DFT results

In the lab, unstrained HfO2 (monoclinic, P21/c) shows a thermal conductivity of 1.14 W/(m K) and a thermal conductivity of 1.67 W/(m K) (311 K). In the lab, unstrained HfO2 (phase not stated) shows a thermal conductivity of 1.67 W/(m K) (311 K). When anatase HfO₂ in I4₁/amd (under uniaxial strain of -1% in the [001] direction) is calculated with r2SCAN, the minimum optical phonon frequency ω_min at the Γ point (imaginary modes negative) is 120.2 cm⁻¹, the directionally averaged lattice thermal conductivity κ_L at 300 K is 19.62 W/(m K), the in-plane (⊥ c) lattice thermal conductivity at 300 K is 23.98 W/(m K), the c-axis lattice thermal conductivity at 300 K is 10.90 W/(m K) and the orientation-averaged phonon thermal conductivity at 300 K for isotopically pure material is 19.71 W/(m K).

We ran PBEsol on CaGeF₆ in R-3 and found that its elastic constant C33 is 41.59 GPa, its elastic constant C44 is 27.01 GPa, its Poisson's ratio (Voigt–Reuss–Hill average) is -0.019, its v_L (polycrystal) is 3.228 km s⁻¹, its polycrystalline shear wave velocity is 2.303 km s⁻¹ and its Debye temperature from elastic wave velocities is 299.7 K.

When CuAlW₂O₈ in C2/c is calculated with HSEsol (remark: doubtful), the reciprocal of the direction-averaged inverse hole effective mass is 3.344 m_e.

When WNb₂C₃ in Amm2 is calculated with PBEsol, the V/N is 11.0 Å³/atom.

When NaAgSe in P63/mmc is calculated with PET-MAD-S 1.6 (machine-learned potential), the elastic constant C44 is 10.07 GPa, the Poisson's ratio (Voigt–Reuss–Hill average) is 0.335, the v_L (polycrystal) is 3.144 km s⁻¹, the polycrystalline shear wave velocity is 1.568 km s⁻¹ and the Debye temperature from elastic wave velocities is 185.5 K.

When BaMgO₂ in P4/nmm (under an applied pressure of 12 GPa) is calculated with r2SCAN, the V/N is 13.7 Å³/atom.

When AlB2-type NbB₂ in P6/mmm ((10-10) in-plane biaxial strain of +1.6%, no out-of-plane cell relaxation) is calculated with PBEsol+DMFT, the largest local d moment surviving at long times in the paramagnet is 0.076 μ_B, the largest unscreened (instantaneous) d-shell local moment is 1.681 μ_B and the ratio of the quasiparticle effective mass to the band mass is 1.069.

When InGeGaTe3 in I4mm (+2% biaxial strain in the (100) plane) is calculated with HSE06 (remark: doubtful: the average over energy may be far from the value at the Fermi level itself, and can even change the other way), the density of states within about 0.2 eV of the Fermi energy is 0.318 states/eV per atom.

We ran rVV10 on Hf₂TiS₃Se₂Te in Cm and found that its enthalpy of formation is -1.30 eV/atom.

When omega-Ti (uniaxial ε_[0001] = +1.5%, ε_⊥ = 0) is calculated with GFN1-xTB (tight binding), the minimum optical phonon frequency ω_min at the Γ point (imaginary modes negative) is -40.01 cm⁻¹.

When HfTiGe in I4/mmm is calculated with PBEsol, the density of states within about 0.2 eV of the Fermi energy is 0.869 states/eV per atom, the Hill-averaged shear modulus G_H is 70.01 GPa, the VRH Young's modulus is 180.3 GPa, the elastic constant C11 is 185.8 GPa, the elastic constant C12 is 136.8 GPa and the elastic constant C13 is 83.92 GPa.

When In₃Ga₂P₄Sb in Cm is calculated with PBEsol, the computed lowest direct band-gap energy E_dir is 0.402 eV.

We ran PET-OMat-S (machine-learned potential) on Mg3TaNb2N6 in C2/m and found that its V/N is 10.7 Å³/atom.

When La₂Ge₂Se in R-3m is calculated with r2SCAN (remark: without LO-TO splitting), the ω_max(Γ) is 167 cm⁻¹.

When SrAuBi in P-6m2 is calculated with rMS-RPBEl (remark: doubtful: it includes the strain energy of another functional's geometry), the enthalpy of formation is -0.75 eV/atom.

We ran HSE06 on La₂PtCuN in P4/mmm and found that its minimum optical phonon frequency ω_min at the Γ point (imaginary modes negative) is 43.37 cm⁻¹.

When Al5P2Sb3 in R3m is calculated with HSE06, the m_e* is 0.18 m_e.

We ran LDA+U on PdO2F2 in P-1 and found that its m_e* is 1.92 m_e.

We ran SevenNet-l3i5 (machine-learned potential) on Cd₃Zn₂Se₃STe in Cm and found that its Hill-averaged shear modulus G_H is 16.64 GPa, its VRH Young's modulus is 44.78 GPa, its ω_max(Γ) of the simulation cell is 273.1 cm⁻¹, its mixing enthalpy with respect to Imm2 Cd₃Zn₂Se₄Te and Imm2 Cd₃Zn₂S₄Te is -0.526 meV/atom, its Poisson's ratio (Voigt–Reuss–Hill average) is 0.345 and its v_L (polycrystal) is 3.676 km s⁻¹.

We ran MS1 on Ca₃PbS₄ in P4/mmm (under an applied pressure of 8 GPa) and found that its V/N is 22.0 Å³/atom.

We ran LDA+U on Cd₃Zn₂SSe₄ in R3m and found that its reciprocal of the direction-averaged inverse hole effective mass is 0.250 m_e.

We ran HISS on YZnPO in R-3m (+4.5% shear, axes [1-100] and [11-20]) and found that its computed E_gap is 1.99 eV.

We ran MACE-MPA-0+D3(BJ) (machine-learned potential) on SbAlSe3 in R3m and found that its minimum optical phonon frequency ω_min at the Γ point (imaginary modes negative) is 56.06 cm⁻¹.

We ran PET-MAD-S 1.6 (machine-learned potential) on RhPdZnAl in P4mm (under uniaxial strain of -1.5% in the [110] direction) (remark: without LO-TO splitting) and found that its ω_max(Γ) is 335 cm⁻¹.